Calculated properties

DFT-PBEsol predicts that InGa5As6 [P31m] has a shear modulus (Hill average) of 38.83 GPa, a Young's modulus (Hill average) of 97.54 GPa, an elastic constant C11 of 123.6 GPa, an elastic constant C12 of 44.44 GPa and an elastic constant C13 of 29.80 GPa.
DFT (r2SCAN) predicts that Bi$_{5}$SbWO$_{12}$ [P1] ((010)-plane biaxial strain: +1.5%) has a static permittivity of 39.3.
PET-OMAD-S (machine-learned potential) gives magnesium cadmium sulfide (MgCdS$_{2}$) [R3m] a mean lattice thermal conductivity at 300 K of 10.85 W/(m K), a lattice thermal conductivity across the c axis at 300 K of 12.17 W/(m K), a lattice thermal conductivity along the c axis at 300 K of 8.220 W/(m K) and a mean lattice thermal conductivity at 300 K with a single isotope of each element of 11.21 W/(m K).
optB86b-vdW predicts that yttrium nickel mercury silicide (YNiHgSi$_{2}$) [I$\bar{4}$m2] has an energy of formation of -0.41 eV per atom.